First-principles data

cubic CSe2 (carbon diselenide) [Pa-3], external pressure of 2 GPa | HSE06 | calculated band gap: 2.8 eV
orthorhombic Mn2Fe4CoNi5 [Pmm2], under uniaxial strain of -1% in the [010] direction | PBEsol | longest distance from Co to its first shell of neighbours: 2.491 Å | mean transverse strain: 0.348 %
triclinic C18H10Cl2 [P-1] | rVV10 | lowest optical phonon at the zone centre (negative if imaginary): 25.92 cm⁻¹
rhombohedral PbMo6C3Ge4 [R3m] | PBEsol | formation energy: 0.6 eV per atom
tetragonal Ca2NiGa3Al4 [P-4m2] | r²SCAN | calculated band gap: 0.0 eV
orthorhombic ScPtAu7 [Imm2] | PBEsol (remark: without LO-TO splitting) | highest zone-center phonon: 222 cm⁻¹
monoclinic SnPb5SeTe5 [Cm] | MS-B86bl (remark: doubtful) | electron effective mass: 0.14 electron masses
monoclinic La4Bi3Te [P2/c], under biaxial strain of +1% in the (100) plane | r²SCAN | longest distance from Bi to its first shell of neighbours: 3.331 Å | strain normal to the (100) plane: -1.015 %
tetragonal Ta7Fe [I4/mmm] | PET-OMat-S (machine-learned potential) | bulk modulus: 193 GPa
GaAl4PAs4 [Imm2] | r²SCAN (remark: doubtful) | electron effective mass: 0.36 electron masses
trigonal Zn2Pb3SnS6 [P3m1], cell parameters taken from Cd2Pb3SnS6 | PBEsol | hole mass (harmonic mean over directions): 0.500 m_e
C5H5ClIN [P21/m], -0.75% uniaxial strain along [001] | GW (G0W0 from r²SCAN) | calculated band gap: 4.6 eV
CoPdAu2In [P3m1], -1% uniaxial strain along [0001] | PBEsol | volume: 17 Å³ per atom
TiMo3N4 [P2/m], +4.5% biaxial strain in the (001) plane, other dimensions held | PBEsol | density of states within about 0.2 eV of the Fermi level: 0.497 states/eV per atom | energy relative to the unstrained cell: 86.67 meV/atom | mean in-plane stress, positive in tension: 28.82 GPa
trigonal Y2Co4In3 [P-3m1] | PBEsol | volume: 17 Å³ per atom
K2PdHg2Cl8 [C2/m] | TASK | calculated band gap: 2.3 eV